{"formula": "NbTi3O8", "sg": "C2/m, #12", "case": "+2.4% (001) biaxial strain", "xc": "DFT (PBEsol)", "volume [Å³/atom]": 10.9}
{"formula": "SnPbO2", "sg": "Cm, #8", "xc": "rev-vdW-DF2", "volume [Å³/atom]": 18.6}